Crystal & Symmetry & Method & Harmonic mean of the directional hole effective masses [m_0] \\
\hline
hafnium tin nitride HfSn$_5$N$_8$ & I-4 & LAK & 0.699 \\